Bi(01$\bar{1}$2)/BeS(110) interface by r2SCAN+rVV10 with HSE06 band edges (remark: this method failed a lab check: a barrier's change between two metals on one substrate) => φ$_{Bn}$ 1.02 eV, φ$_{Bp}$ 3.05 eV
ZnSe(001) covered by Pt$_2$Ge by r2SCAN => interface energy 1.10 J/m²
Fm-3m LuS(100) on Fm-3m Cu(111), fit 3 by r2SCAN+rVV10 => W$_{sep}$ 2.09 J/m², shortest interfacial contact distance 2.60 angstrom, contact potential difference (CPD) -2.58 eV
TiS$_3$(10$\bar{1}$) with a Bi$_2$Al$_4$O$_9$(100) overlayer by r2SCAN+rVV10 with HSE06 band edges => valence band lineup (Bi$_2$Al$_4$O$_9$ measured from TiS$_3$) -0.266 eV, conduction band lineup (Bi$_2$Al$_4$O$_9$ measured from TiS$_3$) 2.51 eV
Pm-3m Na3OCl(100) on P4mm BaTiO3(100) by r2SCAN+rVV10 => W$_{sep}$ 1.98 J/m², shortest interfacial contact distance 1.84 angstrom, interface dipole -2.55 eV
NbSi$_2$(10$\bar{1}$0)/Ga$_3$PO$_7$(11$\bar{2}$0) interface by r2SCAN+rVV10 => shortest interfacial contact distance 1.75 angstrom
Cmcm TiSi2(010) on P42/mnm RuIn3(001) by r2SCAN+rVV10 => shortest interfacial contact distance 2.42 angstrom, interface dipole 0.342 eV
Pnma Fe3C(010) on P-3m1 BaMg2As2(0001) by r2SCAN+rVV10 => shortest interfacial contact distance 2.25 angstrom, interface dipole 1.03 eV
MgNi$_2$P in Pnma by r2SCAN => r²SCAN adhesion energy per unit area on copper (111) 2.28 J/m², specific interfacial energy in contact with copper (111) using the r2SCAN functional 0.77 J/m², ratio of work of adhesion to work of cohesion for the interface with Cu(111) (DFT-r2SCAN) 0.727
Ti(10$\bar{1}$0)/TiC(100) interface by r2SCAN+rVV10 => W$_{sep}$ 4.09 J/m², shortest interfacial contact distance 2.10 angstrom, contact potential difference (CPD) -0.525 eV
AuSn(10$\bar{1}$1)/BeSe(110) interface by r2SCAN+rVV10 => shortest interfacial contact distance 2.34 angstrom, interface dipole 0.0634 eV
Pm-3m ScRh3(110) on I-42d CuAlS2(101) by r2SCAN+rVV10 => shortest interfacial contact distance 2.26 angstrom, interface dipole -0.592 eV